Calculated properties

With r2SCAN+rVV10, we obtain for the band of the bend of OH bonded to Si (the highest in wavenumber of 4 such; one mode per cell) at the reacting site before the step O-H* + Hf(NEtMe)4 → O-Hf(NEtMe)3* + HNEtMe on amorphous SiO2 surface with 4.1 OH groups per nm² (cell area 1.5 nm²) (remark: not checked against measurements; one small patch, and a learned potential made the glass) an IR intensity per cell with the field normal to the surface of 29 km/mol.
Calculations on the band of the symmetric N-H stretch of NH2 bonded to Si (the higher in wavenumber of 2 such; one mode per cell) at the reacting site after the step N-H* + MoO2Cl2 → N-MoO2Cl* + HCl on silicon (100)-(2×1) surface with one NH2 group and one hydrogen atom per dimer and the groups lined up on one side of the row (cell area 1.2 nm²) with PBEsol (remark: not checked against measurements; the product may have lower forms) yield an IR intensity per cell with the field normal to the surface of 3.9 km/mol.
Calculations on the band of the N-H stretch of weakly hydrogen-bonded NH2 bonded to Si (one mode per cell) at the reacting site after the step N-HfCl3* + NH3 → N-HfCl2(NH2)* + HCl (earlier: HfCl4 binds at N-H and loses Cl as HCl) on β-Si3N4(0001) with NH2 and NH coverages of 6.0 and 6.0 nm⁻² (cell area 1.5 nm²) with PBEsol (remark: not checked against measurements; the product may have lower forms; rough, from few k-points) yield an in-plane infrared intensity Ix + Iy per cell of 980 km/mol.